Computed values

Calculations on an O atom (bonded to 2 In and 1 Ga; 2.44 Å from the defect) at interstitial H (charge +1; as a hydroxyl; nearest metals Ga at 2.4 Å, Ga at 2.5 Å, Ga at 3.2 Å, Ga at 3.2 Å and In at 3.5 Å) in amorphous In-Ga-Zn oxide (In:Ga:Zn = 2:3:1) with DFT-r2SCAN (remark: not checked against measurements; a learned potential made the glass; includes a lasting rearrangement of the glass; without the cell's charged background, about 0.2 eV higher per unit of positive charge; with the core hole its sign may differ) yield an initial-state O 1s binding-energy shift (relative to its element's mean in the defect-free film) of -0.04 eV and an initial-state O 1s binding-energy shift (relative to the same atom without the defect) of 0.18 eV.

Calculations on the aqueous cleavage of the Si-B bond of SiH2(OH)-BH3⁻ (a cluster model of boron-doped silicon) by HF with H3O⁺ (adduct-free direct pathway, 1 M etchant as a preformed complex, 3 added explicit waters) with LC-ωPBE-D3(BJ)/SMD//B3LYP-D4 (remark: this method missed its lab check) yield a Gibbs energy of the reactant complex relative to the separated reactants (25 °C) of 8.2 kJ/mol, a Gibbs energy of the first transition state relative to the separated reactants (H transfer, 25 °C) of 64.2 kJ/mol, a Gibbs energy of the intermediate relative to the separated reactants (with the bond whole, 25 °C) of -10.6 kJ/mol, a Gibbs energy of the second transition state relative to the separated reactants (Si-F forms, Si-B breaks and 2 H transfers, 25 °C) of 4.7 kJ/mol and a Gibbs energy of the product complex relative to the separated reactants (25 °C) of -87.3 kJ/mol.

With a mean-field microkinetic model on rev-vdW-DF2 (worse than guessing on published processes), we obtain for thermal ALD of Ir on Ir(111) from Ir(Me-amd)(CO)2, then O2, then CH3OH (doses: 10 Pa for 2 s then 100 Pa for 10 s then 100 Pa for 10 s, with 5 s purges, Me-amd: N,N'-dimethylacetamidinate) (remark: this model missed its lab check; the model has no sink for the precursor's carbon, so any that stays limits growth; rests on which adsorbates are assumed to crowd each other; the precursor may go on decomposing, so the real window may end far lower; the film may be impure; by-products leave only because the model's crowding weakens their binding) a lowest temperature of the ALD window (scanned from 50 to 400 °C) of 200 °C.

With DFT-HSE06, we obtain for the Fe_{Ga}-B_{Ga} associate in gallium nitride (net spin moment: 4 μB for charge +1, 5 μB for charge 0) (remark: may be a broken-symmetry spin state; from an extrapolated curve; such barriers missed their lab check, and real ones can be far lower) a Marcus capture barrier (electron capture at charge +1) of 1.00 eV, a classical capture barrier from the configuration-coordinate curves (hole capture at charge 0) of 0.25 eV and a Marcus capture barrier (hole capture at charge 0) of 0.14 eV.

With LAK on r2SCAN geometries, we obtain for a Zn atom (bonded to 3 O; to 4 O without the defect; 2.51 Å from the defect) at an O vacancy (charge 0; the missing O was bonded to 1 In and 3 Zn; nearest metals In at 2.1 Å, Zn at 2.2 Å, Zn at 2.5 Å, Zn at 2.7 Å and Zn at 3.1 Å) in a-In-Zn-O (cation ratio In:Zn = 1:5) (remark: such values missed their lab check; a learned potential made the glass; it may ionize in a larger cell) a quadrupole coupling C_Q of ⁶⁷Zn of 55.7 MHz.

Calculations on the V_{N}-Li_{Al} associate in aluminum nitride (charge 0, spin 1/2, about Cs symmetry, nucleus: Al with 3 N at 1.82 to 1.84 Å, 3.45 Å from the atom with the most spin) with PBEsol on HSE06 geometries yield a quadrupole coupling eQVzz/h of ²⁷Al of 25.9 MHz and a net spin on the atom (in its Voronoi cell) of 0.142 electrons.

With r2SCAN+rVV10, we obtain for Nb_2 on α-cristobalite SiO₂(101) with 4.9 F/nm² (most stable 3D or vertical isomer) a shortest Nb-Nb distance within the cluster of 2.08 Å, a shortest distance to a surface F atom of 2.63 Å, a net Bader charge on the cluster of 0.23 e, a net Hirshfeld spin moment on the cluster of 0.1 μB and an adhesion energy against the free cluster frozen in this shape (positive if bound) of 0.38 eV.

With r2SCAN+rVV10, we obtain for the removal of one surface atom as LaF3(g) on initially adsorbate-free hexagonal La₂O₃(0001) bearing 3.3 adsorbed HF per nm² (1.20 nm² surface cell) (remark: not checked against measurements; a rebuilt layer, which a real surface needn't reach; an upper bound) a removal energy (at the easiest site found, with any ligands taken from the surface) of 8.93 eV.

Calculations on the reaction CF2CCHC(CF2)OH* → CF2CCHC(CF2)O* + H* on Al/Cu-terminated θ-CuAl2(101) with rev-vdW-DF2 (remark: not checked against measurements) yield a reaction energy (each species adsorbed separately) of -0.89 eV.

Calculations on randomly placed Ru atoms on Ti sites in TiSi2 in Fddd (6.2 per 100 lattice sites, or 19% of the Ti sites) with DFT-PBEsol yield a density of states at the Fermi level of 0.36 states/(eV atom).

With ωB97X-D3(BJ), we obtain for the reactant complex of the gas-phase insertion MoHCp(CO)3 + SiH2 → Mo(SiH3)Cp(CO)3 (singlet state) an entropy at 298 K and 1 bar relative to the separated reactants of -145.2 J/(mol K) and a total Hirshfeld charge on the first reactant's atoms of 0.31 e.

With r2SCAN+rVV10, we obtain for the removal of one surface atom as SiI2(g) on initially bare Si(100), with buckled dimers (p(2×2)), after adsorbing 8.5 I per nm² (1.18 nm² cell) (remark: not checked against measurements; a rebuilt layer, which a real surface needn't reach; an upper bound) a removal energy (at the easiest site found, with any ligands taken from the surface) of 0.97 eV.

Calculations on the CC(O)CC(CF₂)O* → CCCC(CF₂)O* + O* step on the (001) face of Al/Cu-terminated η2-CuAl, indexed with b < c < a with harmonic transition-state theory on RPBE//rev-vdW-DF2 (remark: the surface itself rearranges) yield a log10 of the forward rate constant in s⁻¹ (200 °C) of 1.2, a log10 of the forward rate constant in s⁻¹ (300 °C) of 3.3, a log10 of the forward rate constant in s⁻¹ (400 °C) of 4.8 and a log10 of the backward rate constant in s⁻¹ (300 °C, per site at unit coverages) of -3.6.

Calculations on the band of the bend of OH bonded to two Zr (the highest in wavenumber of 3 such; 3 modes per cell) at the reacting site before the step O-H* + MoO2Cl2 → O-MoO2Cl* + HCl on hydroxylated monoclinic ZrO2(001), with 7.5 bridging OH per nm² (1.1 nm² cell) with r2SCAN+rVV10 (remark: such values missed their lab check in r2SCAN+rVV10) yield a harmonic wavenumber of the band's lowest mode of 1032 cm-1 and a harmonic wavenumber of the band's highest mode of 1036 cm-1.

Calculations on O interstitial in an amorphous Ga-Zn mixed oxide (Ga:Zn = 5:1 by moles of metal) (site whose relaxed geometry at charge 0 is a peroxide anion, cation neighbors Ga at 1.92 and 2.02 Å for one O, Zn at 1.99 Å and Ga at 2.05 Å for its partner) with DD-PBE0 (remark: a learned potential made the glass; not checked against measurements, and a related check on crystals missed; a single hole may be bound too weakly; one site in one model) yield a transition level below conduction band (0/-1) of 2.41 eV, a transition level below conduction band (-1/-2) of 2.55 eV, a transition level above valence band (0/-1) of 2.30 eV and a transition level above valence band (-1/-2) of 2.16 eV.

Calculations on a ferroelectric o-phase (Pca21) Hf₀.₅Zr₀.₅O₂ (001) layer between two grounded W (110) contacts (8 cation planes thick, ordered alloy, bcc W strained to fit the film, abrupt single-domain model, polarization counted from cubic fluorite, with Mo in place of all the outermost cations and 1 O added for each outermost cation at its top interface, polarized away from the top interface, planes counted from the interface that the polarization points away from) with r2SCAN+rVV10 (remark: not checked against measurements) yield a mean cation Bader charge in cation plane 1 of 2.09 e, a mean cation Bader charge in cation plane 2 of 2.67 e, a mean cation Bader charge in cation plane 3 of 2.67 e, a mean cation Bader charge in cation plane 4 of 2.67 e, a mean cation Bader charge in cation plane 5 of 2.67 e and a mean cation Bader charge in cation plane 6 of 2.67 e.